Calculated properties

We ran transition-state theory on optB88-vdW//r2SCAN+rVV10 (no better than guessing on published processes) on the initial uptake of MoCl5 with no inhibitor on bare Mo(110) versus hydroxylated rutile SnO2(110), with 4.7 terminal OH and 4.7 bridging OH per nm² (precursor at 10 Pa) (remark: r2SCAN+rVV10 missed its lab check on sticking probabilities; first steps on ideal surfaces, not a film's selectivity; this approach missed its lab check on selectivity; uptake on Mo(110) may be too high) and found that its log10 of the relative uptake rate on Mo(110) versus SnO2 at 250 °C is 0.0, its log10 of the relative uptake rate on Mo(110) versus SnO2 at 400 °C is 0.0 and its log10 of the relative uptake rate on Mo(110) versus SnO2 at 550 °C is 0.0.